Simulation summary

We ran PET-OMat-S (machine-learned potential) on a V_{Si}^× center in barium silicide (P6/mmm, no. 191) (Ba-rich environment, 36 atoms per supercell) and found that its formation enthalpy is -0.13 eV.
When the (110) facet of α-elemental tin (Fd-3m, no. 227) (H-capped slab of thickness 11.6 Å) is calculated with PBE, the VBM depth below vacuum is 4.48 eV.
We ran MACE-MPA-0 (machine-learned potential) on the (100) facet of Si3C2Ge (Imm2, no. 44) (t_film = 6.4 Å) and found that its E_surf is 1.33 J m-2.
When a Se_{Te} center in WVS2Te2 (P-6m2, no. 187) (1/8 substitution) is calculated with PBE+D3(BJ), the a-axis length is 3.259 Å, the unit-cell parameter c is 13.02 Å, the average distance from the dopant site to its 3 nearest neighbors is 2.446 Å and the ΔV_atom/V_atom is -0.975 %.